With MS2, we obtain for AgInGeSe4 [I-4] an effective mass of electrons of 0.16 m_e.
With HSE06, we obtain for monoclinic Cd<sub>2</sub>Zn<sub>2</sub>Se<sub>3</sub>Te [C2] (remark: doubtful: the result may have an error that comes from the set-up or the analysis) a m<sub>h</sub>* (harmonic average over directions) of 0.262 m_e.
With rVV10, we obtain for monoclinic C<sub>3</sub>H<sub>5</sub>AuFAs [P2<sub>1</sub>/m] a lowest zone-centre optic mode frequency (negative when imaginary) of -165.2 1/cm.
Calculations on HgGaTe2 [I4/mcm] with PET-MAD-S 1.6 (machine-learned potential) (remark: without LO-TO splitting) yield a highest-frequency Γ mode without LO–TO splitting of 222 1/cm.
With DD-r2SCANH, we obtain for tetragonal CsNa<sub>2</sub>SbSe<sub>4</sub> [I-42m] (uniaxial strain ∥ [100]: +1.6%) a theoretical direct band gap of 3.438 eV.
Calculations on hexagonal Mn3Ge [P63/mmc] (+0.75% uniaxial strain along [0001]) with r2SCAN yield a mean atomic volume of 14.2 Å³/atom.
Calculations on hexagonal Hf<sub>4</sub>MgC<sub>2</sub>As [P-6m2] (+1.6% strain along [0001], no Poisson relaxation) with TASK yield a density of electronic states g(E) within roughly 0.2 eV on either side of the Fermi level of 0.435 states/eV per atom.
Calculations on rhombohedral TiVN<sub>2</sub> [R-3m] (+2.4% strain along [11-20], no Poisson relaxation) with PBEsol yield a density of electronic states g(E) within roughly 0.2 eV on either side of the Fermi level of 0.553 states/eV per atom, an average band velocity magnitude at E<sub>F</sub> of 4.576 10⁵ m/s, a strain energy of 8.619 meV/atom and a uniaxial tensile stress (negative in compression) of 12.72 GPa.